Computed values

Task: estimate the HSE06-D3//r2SCAN+rVV10 result for atomic O adsorbed on amorphous HfO2 with 6.7 F per nm² (adsorbate surface density 0.84 × 10¹⁸ m⁻²) (remark: not checked against measurements; one small patch, and a learned potential made the glass; the surface is metastable, as it has a lower form; a bond of the surface opens).
Answer: E_ads (negative for stable adsorption) -2.24 eV and adsorption energy referenced to half a gas-phase O2 molecule 0.47 eV

Task: estimate the HSE06-D3//r2SCAN+rVV10 result for SiH3(NMe2) adsorbed on Si(100)-(2×1), with one OH and one H on each dimer, and every OH on the same side of the row (coverage 0.85 per nm², intact) (remark: not checked against measurements).
Answer: E_ads (negative for stable adsorption) -0.67 eV

Q: What does ωB97M-V//r2SCAN+rVV10 give for SiF4 on the pristine trigonal α-quartz SiO2 (0001) surface closed by siloxane bridges (molecular adsorbate, areal density 0.70 nm⁻²) (remark: not checked against measurements)?
A: The E_ads (negative for stable adsorption) is -0.27 eV.

Q: What does vdW-DF2 give for BH3 adsorbed on bare Ru(0001) (coverage 0.99 per nm², intact) (remark: the same calculation in r2SCAN+rVV10 missed its lab check; counts from the monomer, though the vapour can be largely dimers)?
A: The E_ads (negative for stable adsorption) is -1.83 eV.

Q: What does RPBE-D3//r2SCAN+rVV10 give for SiHMe3 adsorbed on bare α-Al2O3(0001) (molecular adsorbate, areal density 0.73 nm⁻²) (remark: not checked against measurements; at best metastable, as a reacted form is lower in r2SCAN+rVV10)?
A: The E_ads (negative for stable adsorption) is -0.96 eV.